First-principles data

compound & space group & case & theory & cell volume per atom [Å3/atom] \\
\hline
InBP$_{2}$ & P3m1, trigonal & - & PET-MAD-S 1.6 (machine-learned potential) & 18.1 \\
Mg$_{2}$PCl & P$\bar{6}$m2, hexagonal & - & DFT-LDA & 22.5 \\
Al$_{4}$CuNi$_{3}$ & P4/mmm, tetragonal & uniaxially strained by -1.5% along [001] & PET-OMat-S (machine-learned potential) & 12.2 \\
MoNb$_{7}$N$_{8}$ & Pmm2, orthorhombic & - & PET-OMat-S (machine-learned potential) & 10.8 \\
MgGaInO$_{4}$ & R3m, rhombohedral & - & CHGNet 0.3.0 (machine-learned potential) & 12.1 \\
TaWC2 & R-3m & - & PET-OMAD-S (machine-learned potential) & 10.6 \\
Ni$_{2}$CoRuSi$_{8}$ & P2/m, monoclinic & - & DFT (PBE) & 13.7 \\
Ga$_{3}$InAs$_{3}$Sb & Amm2, orthorhombic & - & DFT (PBEsol) & 25.6 \\